Computed values

Q: What does DFT (r2SCAN) give for a neutral Al vacancy (next to 9 Al and 3 Zn) in Zn2Ga3Al6 [R-3m] (44-atom cell) (remark: doubtful: the cell, or its vacuum, may be too small for this result)?
A: The mean outward displacement of first-shell atoms from the defect site is -0.041 Å.

Q: What does DFT (r2SCAN) give for a neutral vacant Si site in V₂CSi [P6₃/mmc, no. 194] (32-atom cell)?
A: The mean outward displacement of first-shell atoms from the defect site is 0.017 Å and the max. displacement of host atoms is 0.078 Å.

Task: estimate the DFT (r2SCAN) result for a neutral vacant Sn site (site 3 of 3) in ordered Sn₀.₃₇₅Ge₀.₆₂₅ [Cm, no. 8] (32-atom cell).
Answer: mean outward displacement of first-shell atoms from the defect site -0.179 Å and max. displacement of host atoms 0.607 Å

Task: estimate the DFT (r2SCAN) result for a neutral vacant O site (site 2 of 4) in Nb₂TiZnO₈ [P2, no. 3] (24-atom cell).
Answer: mean outward displacement of first-shell atoms from the defect site 0.213 Å and max. displacement of host atoms 0.244 Å

Task: estimate the DFT (PBEsol) result for a neutral As-on-Co antisite defect in NiCoAs [Pnma, no. 62] (24-atom cell).
Answer: mean outward displacement of first-shell atoms from the defect site 0.008 Å and max. displacement of host atoms 0.997 Å

Task: estimate the DFT (r2SCAN) result for a neutral vacant Hf site (3-fold site) in Hf₄C₃S [R3̄m, no. 166] (32-atom cell).
Answer: mean outward displacement of first-shell atoms from the defect site 0.104 Å and max. displacement of host atoms 0.104 Å

Q: What does DFT (r2SCAN) give for a neutral Ge vacancy in Rb2GeF6 [P63mc] (36-atom cell) (remark: doubtful: the cell, or its vacuum, may be too small for this result)?
A: The mean outward displacement of first-shell atoms from the defect site is 0.646 Å and the max. displacement of host atoms is 1.717 Å.

Task: estimate the DFT (r2SCAN) result for a neutral Ge-on-Cr antisite defect in CrV₆Ge [Pm3̄, no. 200] (32-atom cell).
Answer: mean outward displacement of first-shell atoms from the defect site 0.038 Å and max. displacement of host atoms 0.039 Å

Task: estimate the DFT (PBEsol) result for a neutral vacant Zr site in Co₃VZr₂ [R3̄m, no. 166] (24-atom cell).
Answer: mean outward displacement of first-shell atoms from the defect site -0.081 Å and max. displacement of host atoms 1.267 Å

Q: What does DFT (r2SCAN) give for a neutral Ga-on-Al antisite (site 1 of 3) in InGaAl3P5 [Cm] (30-atom cell)?
A: The mean outward displacement of first-shell atoms from the defect site is 0.002 Å and the max. displacement of host atoms is 0.004 Å.

Task: estimate the DFT (PBEsol) result for a neutral Ga-on-Fe antisite defect in GaPt₂Fe [I4/mmm, no. 139] (32-atom cell).
Answer: mean outward displacement of first-shell atoms from the defect site 0.021 Å and max. displacement of host atoms 0.111 Å

Task: estimate the hybrid DFT (HSE06) result for a neutral vacant S site (site 1 of 3) in Zn₆S₅Se [C222, no. 21] (24-atom cell).
Answer: mean outward displacement of first-shell atoms from the defect site -0.133 Å and max. displacement of host atoms 0.621 Å

Task: estimate the DFT (r2SCAN) result for a neutral C vacancy in TiTaC [P3m1] (27-atom cell).
Answer: mean outward displacement of first-shell atoms from the defect site 0.074 Å and max. displacement of host atoms 0.102 Å

Q: What does DFT (r2SCAN) give for a neutral In vacancy in Mg2Rh3In [Cmmm] (54-atom cell)?
A: The mean outward displacement of first-shell atoms from the defect site is -0.079 Å and the max. displacement of host atoms is 0.092 Å.

Q: What does DFT (r2SCAN) give for a neutral Sn-on-Ta antisite defect in Sn₂Ta [I4/mcm, no. 140] (24-atom cell)?
A: The mean outward displacement of first-shell atoms from the defect site is 0.125 Å and the max. displacement of host atoms is 0.189 Å.

Q: What does DFT (PBEsol) give for a neutral vacant Se site (site 3 of 4) in In₅CuSe₈ [C2, no. 5] (28-atom cell)?
A: The mean outward displacement of first-shell atoms from the defect site is -0.028 Å and the max. displacement of host atoms is 0.693 Å.

Task: estimate the r²SCAN+rVV10 result for a neutral vacant Pt site (next to 6 Te) in ordered PtSe₁.₂Te₀.₈ [P1̄, no. 2] (30-atom cell).
Answer: mean outward displacement of first-shell atoms from the defect site -0.014 Å and max. displacement of host atoms 0.251 Å

Task: estimate the hybrid DFT (HSE06) result for a neutral Si-on-N antisite defect (next to 2 Si) in SnGeSi₄N₈ [I4̄, no. 82] (28-atom cell).
Answer: mean outward displacement of first-shell atoms from the defect site 0.239 Å and max. displacement of host atoms 0.453 Å

Task: estimate the DFT (r2SCAN) result for a neutral vacant Mg site in MgLa₂CBi [P4/mmm, no. 123] (40-atom cell).
Answer: mean outward displacement of first-shell atoms from the defect site 0.223 Å and max. displacement of host atoms 0.223 Å

Task: estimate the hybrid DFT (HSE06) result for a neutral vacant F site in RuFrF₆ [R3̄m, no. 166] (24-atom cell).
Answer: mean outward displacement of first-shell atoms from the defect site 0.045 Å and max. displacement of host atoms 0.318 Å

Task: estimate the DFT (r2SCAN) result for a neutral vacant Fe site in Ni₅Pd₂Fe [Pbam, no. 55] (32-atom cell).
Answer: mean outward displacement of first-shell atoms from the defect site -0.019 Å and max. displacement of host atoms 0.132 Å

Task: estimate the DFT (r2SCAN) result for a neutral vacant Te site (site 3 of 5) in Hg₅CdSTe₅ [Cm, no. 8] (36-atom cell).
Answer: mean outward displacement of first-shell atoms from the defect site -0.222 Å and max. displacement of host atoms 2.244 Å

Q: What does DFT (r2SCAN) give for a neutral La vacancy (next to 10 Pt and 8 Zn) in La2Pt5Zn5 [Pmmm] (24-atom cell)?
A: The mean outward displacement of first-shell atoms from the defect site is -0.020 Å and the max. displacement of host atoms is 0.071 Å.

Task: estimate the hybrid DFT (HSE06) result for a neutral Te vacancy (site 1 of 6) in HgZnTe2 [P1] (24-atom cell).
Answer: mean outward displacement of first-shell atoms from the defect site -0.278 Å and max. displacement of host atoms 2.825 Å